HSE06 (relaxed in HSE06) predicts that a peroxide defect formed by hole self-trapping (charge state +2) in amorphous In-Ga-Zn-O (In:Ga:Zn = 1:2:1) (on atoms within a few Å of an O site at the VBM, initially bonded to Ga (1.78 Å), Zn (1.96 Å) and In (2.02 Å)) (remark: a learned potential made the glass; not checked against measurements, and a related check on crystals missed; one site in one model; includes a lasting rearrangement of the glass) has an Ec − ε(0/2+) of 1.73 eV, an Ec − ε(+/2+) of 1.40 eV, an ε(0/2+) − Ev of 1.09 eV and an ε(+/2+) − Ev of 1.42 eV.